First-principles data

Calculations on the aqueous [Co(C4H3O6)(H2O)3] complex (octahedral, singlet, ligand bound by 1 alcohol O and 2 carboxyl O, protonated at alcohol O; ligand, in any protonation state: L-tartrate) with B3LYP-D4/C-PCM with no outer waters yield a bond length from Co to the ligand's alcohol O of 1.836 Å, a bond length from Co to the ligand's carboxyl O of 1.883 Å, a shortest bond length from Co to water of 1.965 Å and a longest bond length from Co to water of 1.996 Å.